First-principles data

SnSb2Te4 in R-3m, niobium incorporated on the tin sublattice, on 1 of 4 sublattice sites | r2SCAN+rVV10 | lattice parameter a 4.326 angstrom | lattice parameter c 41.72 angstrom | average distance from the impurity site to the 6 nearest atoms 2.927 angstrom | relative change in volume per atom -1.169 %
InAl5P2Sb4 in P1 | r2SCAN | lattice parameter a 4.240 angstrom | cell parameter along the b axis 8.516 angstrom | lattice parameter c 9.500 angstrom
Ag5Al3 in C2/m | r2SCAN | lattice parameter a 11.87 angstrom | cell parameter along the b axis 2.946 angstrom | lattice parameter c 9.492 angstrom
CrGaSe3 in Cc | r2SCAN+rVV10 | lattice parameter a 3.771 angstrom | cell parameter along the b axis 19.27 angstrom | lattice parameter c 6.154 angstrom
Ba2ZrSnO6 in I4/mmm, sulfur incorporated on the oxygen sublattice, on 1 of 18 sublattice sites | r2SCAN | lattice parameter a 5.904 angstrom | lattice parameter c 8.632 angstrom | average distance from the impurity site to the 2 nearest atoms 2.435 angstrom | relative change in volume per atom 4.054 %
Co3CuAl3 in Cm | PBEsol (remark: doubtful) | lattice parameter a 4.591 angstrom | cell parameter along the b axis 2.656 angstrom | lattice parameter c 14.19 angstrom | mass density 6.204 g cm⁻³ | mean NN distance 2.453 angstrom | average distance between Co and its 12 nearest neighbours 2.553 angstrom
Ga2Se2Te in I41md, sodium incorporated on the gallium sublattice, on 1 of 12 sublattice sites | r2SCAN | lattice parameter a 7.434 angstrom | lattice parameter c 10.98 angstrom | average distance from the impurity site to the 4 nearest atoms 2.904 angstrom | relative change in volume per atom 4.128 %
La2MoO6 in I41/acd, V substituting for Mo, 1 in 4 | r2SCAN | lattice parameter a 5.796 angstrom | lattice parameter c 31.80 angstrom | average distance from the impurity site to the 4 nearest atoms 1.728 angstrom | relative change in volume per atom -1.126 %